Calculated properties

- the aqueous oxidation of the Ge-Ge bond of GeH2(GeH3)-GeH3 (a cluster model of germanium) by peracetic acid with HF, 3 further explicit waters, etchant at 1 mol/L, its parts already together, one-step oxidation: LC-ωPBE-D3(BJ)/SMD//B3LYP-D4 (remark: this method missed its lab check) G_rel of the reactant complex (RC) at 25 °C, with the infinitely separated reactants set to zero 21.1 kJ/mol, Gibbs energy of the transition state relative to the separated reactants (2 Ge-O bonds form, Ge-Ge breaks, O-O breaks and H transfer, 25 °C) 178.9 kJ/mol, G(product complex) − G(separated reactants) at 25 °C -344.2 kJ/mol
- polar orthorhombic HfO2 (space group Pca2₁), clamped to the polar phase's (011) plane at +1% biaxial strain, in its own lowest orientation: LDA (remark: not checked against measurements) calculated energy band gap 4.34 eV
- silicon vacancy near the interface between SiO2 and Si0.75Ge0.25(001) strained to the Si lattice, 2.0 Å into the Si0.75Ge0.25 from interface 2, at a site bonded to 4 Si: HSE06 (remark: one site in one model; shallow levels aren't counted; the defect moves or rebonds away from this site; includes a wider rearrangement of the stack) stable charge from the valence band maximum to the conduction band minimum of Si0.75Ge0.25 0.00 e
- clean tungsten (110) surface, reaction HfCp(NMe2)3 → C11H22HfN3* + H* (by C-H scission; HfCp(NMe2)3 = (cyclopentadienyl)tris(dimethylamido)hafnium) at a full inhibitor layer of ethanol (bound by EtOH → C2H5O* + ½ H2; 6.7 per nm²), less one molecule per cell,, 1.48 nm² cell: optB88-vdW//r2SCAN+rVV10 (remark: not checked against measurements; its electronic state is in doubt; the inhibitors move aside, over an unknown barrier; the reference layer relaxed to a lower form) E_a from the adsorbed state 2.52 eV
- Sn2Ga3Ni5 (Cmcm, #63), r2SCAN structure, axes a < c < b: PBEsol + Boltzmann transport with a constant mean free path (remark: not checked against measurements) transverse ordinary magnetoresistance Δρ/ρ_0 (three-axis mean, B × mean free path = 100 T·nm) 3.1 %, transverse ordinary magnetoresistance Δρ/ρ_0 (three-axis mean, B × mean free path = 1000 T·nm) 60 %, longitudinal Lorentz-force magnetoresistance Δρ/ρ_0 (three-axis mean, B × mean free path = 100 T nm) 1.8 %, longitudinal Lorentz-force magnetoresistance Δρ/ρ_0 (three-axis mean, B × mean free path = 1000 T nm) 23 %
- Al(C2H5)F* → AlF* + C2H5* on Al-terminated γ-TiAl(110): optB88-vdW//rev-vdW-DF2 (remark: this method puts whole depositions too far uphill) reaction energy at infinite separation of the adsorbed species 0.55 eV
- gas-phase bond cleavage in MoCl4(OH)⁻ yielding MoCl3(OH) + Cl⁻: ωB97M-V//ωB97X-D3(BJ) (remark: not checked against measurements) energy change on dissociation at 0 K 2.65 eV
- gaseous InH(OiPr), name: hydrido(isopropoxo)indium: CCSD(T)//ωB97X-D3(BJ) (remark: not checked against measurements) first vertical ionization energy 7.61 eV, adiabatic ionization energy 6.71 eV, EA_v 1.37 eV, adiabatic electron affinity 1.94 eV, vertical detachment energy of the anion 2.27 eV
- ZrHfO4 (Pc, #7), migration of the platinum interstitial, an ordered alloy, path: the lowest for long-range travel along one line, charge +2: PBEsol (remark: a rival form or path lies close; not checked against measurements) lowest principal value of the migration dipole tensor, P_saddle − ⟨P_ground⟩ with the ground state averaged over its orientations (positive when it dilates the lattice) -14.0 eV, ΔP_2 (ΔP_1 ≤ ΔP_2 ≤ ΔP_3), principal values of the saddle-point elastic dipole minus the orientation-averaged ground-state dipole, positive = expansive 6.2 eV, highest principal value of the activation elastic dipole tensor (saddle point minus orientation-averaged ground state, positive for expansion) 26.2 eV
- the gas-phase reaction Mo(OiPr)4 → Mo(OiPr)3 + OiPr: a collision-limit estimate on r2SCAN-D4//PBE0-D3(BJ) (remark: not checked against measurements; a ground state's spin is unsure) log10 of an upper bound on the high-pressure rate constant in s⁻¹ at 200 °C -15.5, log10 of an upper bound on the high-pressure rate constant in s⁻¹ at 300 °C -9.2, log10 of an upper bound on the high-pressure rate constant in s⁻¹ at 400 °C -4.8
- tetragonal TiSrO3 (I4/mcm, #140), aluminum atom occupying a titanium lattice site, charge 0, spin 1/2, about C1 symmetry, nucleus: Sr with 12 O at 2.65 to 2.86 Å, 2.79 Å from the atom with the most spin, mean of 2 alike: r2SCAN on HSE06 geometries (remark: this charge is never the stable one; some of the distortion may be the host's own) ⁸⁷Sr QCC (eQV_zz/h) 6.24 MHz, atomic spin population (Voronoi partitioning) -0.002 electrons
- gas-phase dissociation Co(CO)(NO)(CNMe)⁻ → Co(CO)(CNMe) + NO⁻, CNMe: methyl isocyanide: ωB97M-V//ωB97X-D3(BJ) (remark: not checked against measurements; the double hybrid and the other functionals disagree; spin-contaminated) energy change on dissociation at 0 K 2.40 eV
- cyclic C(CH2CH2)CHCHCHCH adsorbed on the Ru(10-11) surface: optB88-vdW//rev-vdW-DF2 (remark: the same calculation in rev-vdW-DF2 missed its lab check) E_form using CH4 gas and H2 gas as references 4.82 eV
- gaseous GaMe3(OH2), name: aquatrimethylgallium: binary-encounter-Bethe (BEB) theory on Hartree-Fock orbitals with an ωB97M-V threshold (remark: not checked against measurements) peak electron-impact total ionization cross section (TICS) 14.6 Å², electron energy at which the ionization cross section peaks 76 eV
- aqueous cleavage of the Si-Si bond of SiH3-SiH3 (a cluster model of silicon) by HF2⁻ with NH4⁺, 3 further explicit waters, etchant at 1 mol/L, its parts already together, associative path: r2SCAN-D4/SMD//B3LYP-D4 (remark: this method missed its lab check) G_rel of the reactant complex (RC) at 25 °C, with the infinitely separated reactants set to zero 26.4 kJ/mol, Gibbs energy of activation Δ‡G for TS1 measured from the isolated reactants (formation of the Si-F bond, 25 °C) 80.2 kJ/mol, ΔG_IM relative to the sum of the isolated reactants (adduct intermediate, T = 25 °C) 66.2 kJ/mol, free energy of the second transition state (Si–Si bond breaking with hydrogen transfer) with respect to the isolated reactants at 25 °C 104.6 kJ/mol, G(product complex) − G(separated reactants) at 25 °C -64.4 kJ/mol
- Ge–H bond-breaking reaction between the HF2⁻ anion and the Ge model cluster GeH(GeH3)F-H with water as solvent, 3 further explicit waters, etchant at 1 mol/L, an alternative to the lowest path found, associative path: LC-ωPBE-D3(BJ)/SMD//B3LYP-D4 (remark: this method missed its lab check; rough, as a constrained structure stands in for a saddle; ωB97M-V's barriers for Ge and SiGe are far above those from measured etch rates) ΔG‡ at 25 °C (maximum rise in G from the reactants or any prior minimum) 133.2 kJ/mol
- elementary step CF2O* + * → CFO* + F* on Ir(211): rev-vdW-DF2 (remark: not checked against measurements) reaction energy at infinite separation of the adsorbed species -1.09 eV
- amorphous MgAl2O4, reaction Mg-O + H2O → Mg-OH + H-O of one molecule with one Mg-O bond, at one 2.05 Å bond picked as typical, with the attacked Mg bonded to 5 O, and the leaving O to 3 Al and 1 Mg at angles of 96°, 111° and 114° to the bond: r2SCAN on r2SCAN+rVV10 geometries (remark: barely checked against measurements; a learned potential made the glass; other bonds change too; probably about 0.2 eV too low, to judge by coupled cluster on molecules; the search is unsure in glasses with a metal; the attacked bond doesn't fully break) reaction barrier measured from the free molecule and the empty glass 0.96 eV
- free pair of neutral neon and zirconium atoms, lowest electronic state found, spin-unrestricted: scalar-relativistic r2SCAN net unpaired electron count at an internuclear distance of 2 Å 4, net unpaired electron count at an internuclear distance of 2.2 Å 4, net unpaired electron count at an internuclear distance of 2.4 Å 4, net unpaired electron count at an internuclear distance of 2.6 Å 4, net unpaired electron count at an internuclear distance of 2.8 Å 4
- (2×1)-reconstructed Si(100) surface with each dimer capped by one OH and one H and all OH on the same side of the row, band of the symmetric C-H stretch of CH2 bonded to C and N (the higher in wavenumber of 2 such; one mode per cell) at the reacting site after the step O-H* + Hf(NEtMe)4 → O-Hf(NEtMe)3* + HNEtMe, 1.2 nm² cell: rev-vdW-DF2 (remark: not checked against measurements; the product may have lower forms) out-of-plane IR intensity per cell 6.4 km/mol
- gas-phase EI fragmentation pathway Co(CO)2(NO) + e⁻ → [Co(CO)2]⁺ + NO + 2e⁻: r2SCAN-D4//ωB97X-D3(BJ) (remark: not checked against measurements) thermochemical threshold E_th(0 K) 9.78 eV
- wurtzite AlN (P63mc, #186), complex formed by an aluminum-site vacancy and interstitial hydrogen, charge 0, Cs symmetry, local vibrational mode: the highest of 3, mainly a stretch of N-H: RPBE at r2SCAN's lattice (remark: the ground state's spin is unsure) ν_harm 3306 cm⁻¹
- Sc3P2 (Pnma, #62), r2SCAN structure, axes b < a < c: PBEsol ballistic conductance per unit area across the (111) plane 0.315 ×10¹⁵ S/m²
- acetylacetone (enol) adsorbed on bare monoclinic ZrO2(-111), coverage 0.75 per nm², intact: r2SCAN+rVV10 (remark: at best metastable, as a reacted form is lower in r2SCAN+rVV10) energy of adsorption, negative when adsorption is favorable -1.70 eV
- amorphous Ta2O5 with 4.7 OH per 100 Å² of surface, reaction O-H* + Ru(PhEt)(Et-chd) → O-Ru(Et-chd)(PhEt·H)* (Ru(PhEt)(Et-chd) = (1-ethyl-1,4-cyclohexadiene)(ethylbenzene)ruthenium), 1.27 nm² cell: r2SCAN+rVV10 (remark: one patch of a glass that a learned potential made; the path runs on past a lower product; the slab has a lower form) H-C distance of the bond formed in the reaction, in the product geometry 1.09 Å, Ru-O distance of the bond formed in the reaction, in the product geometry 2.37 Å
- single Cr atom adsorbed on a free-standing 1H-MoS2 monolayer containing one substitutional Re at one Mo site: r2SCAN+rVV10 (remark: this method missed its lab check) binding energy at the most stable site, relative to the free atom (positive = bound) 1.44 eV, formation energy at the most stable site, referenced to bulk Cr 2.31 eV, energy at the most stable site relative to an adatom on the pristine sheet -0.07 eV
- an isolated pair of neutral Mn and Ge atoms, lowest electronic state found, relative to the separate atoms: scalar-relativistic LDA (remark: not checked against measurements) pair interaction energy at an interatomic distance of 0.6 Å 689.3 eV, pair interaction energy at an interatomic distance of 0.7 Å 409.5 eV, pair interaction energy at an interatomic distance of 0.8 Å 251.6 eV, pair interaction energy at an interatomic distance of 0.9 Å 154.5 eV, pair interaction energy at an interatomic distance of 1 Å 94.92 eV, pair interaction energy at an interatomic distance of 1.1 Å 58.80 eV
- amorphous Al2O3 with 7.2 OH per nm², full inhibitor layer of (3-aminopropyl)triethoxysilane (bound by APTES + OH* → SiC9H22NO3* + H2O), 1.11 nm² cell, 2.7 molecules per nm²: r2SCAN+rVV10 (remark: another form of the layer is likelier; one patch of a glass that a learned potential made; some protons have moved; the full layer is unfavourable at 200 °C and 100 Pa; the slab has a lower form) largest gap diameter with the least tightly bound molecule missing 2.7 Å, fraction of surface area covered by the molecules' vdW spheres 1, largest opening diameter 0.3 Å, mean height of the topmost atoms of the molecules above the surface 8.0 Å
- amorphous indium-gallium oxide (2:1 In:Ga), O atom (bonded to 4 In; 2.40 Å from the defect) at interstitial H (charge +1; as a hydroxyl; nearest metals In at 2.5 Å, In at 2.6 Å, Ga at 2.6 Å, In at 2.6 Å and In at 2.7 Å): HSE06 on r2SCAN geometries (remark: such values missed their lab check; a learned potential made the glass) ¹⁷O quadrupolar coupling constant C_Q 2.78 MHz
- (100) HfF4, reaction Hf* + 4 F* + 2 CF3COOH(g) → Hf vacancy + HfF2(CF3COO)2(g) + 2 HF(g) at a top Hf atom (originally bonded to 6 F), 1.52 nm² cell: ωB97M-V//r2SCAN+rVV10 (remark: r2SCAN+rVV10 missed its lab check on which materials etch) overall reaction energy per atom removed 3.99 eV
- adsorbate-free Cu(111), C atom (bonded to 3 H and C) of intact adsorbed EtOH, coverage 1.14 per nm²: r2SCAN on r2SCAN+rVV10 geometries ground-state partial charge on C from Bader analysis -0.03 e
- SiCl2N(CH3)2 adsorbed on Si-terminated C54-TiSi2(111): rev-vdW-DF2 (remark: this method missed its lab check) ΔE_f (references: CH4(g), NH3(g), SiH4(g), HCl(g), H2(g)) -1.59 eV